At the r²SCAN+rVV10 level, HF-covered 4H-SiC(11-20) (7.5 HF per nm², starting from the bare surface) (1.07 nm² slab cell) (remark: from a provisional projection) shows an average H–C ICOHP of added H bonded to 1 C of -8.05 eV and an ICOBI_avg (H–C) for added H with 1 H–C bonds of 0.88.